First-principles data

According to DFT (r2SCAN), Bi2InLa in P2_1/m has a mean atomic volume of 32 Å^3/atom.
According to DFT (r2SCAN), Ca6MgPd2 in Immm has a mean atomic volume of 31 Å^3/atom.
According to r2SCANh, Cs12Li5AuTa6O24 in Cm has a mean atomic volume of 21 Å^3/atom.
At the DFT (r2SCAN) level, BBe2CuSe4 in I-42m shows a mean atomic volume of 17 Å^3/atom.
According to DFT (r2SCAN), Zr4NbN5 in I4/m has a mean atomic volume of 12 Å^3/atom.
At the DFT (r2SCAN) level, PdSc2Si3 in Pmmn shows a mean atomic volume of 17 Å^3/atom.
According to r2SCAN+rVV10, Pt2S5 in Pmmm has a mean atomic volume of 19 Å^3/atom.
At the HSE06+D3 level, (NF3)(CF4) in R3m shows a mean atomic volume of 17 Å^3/atom.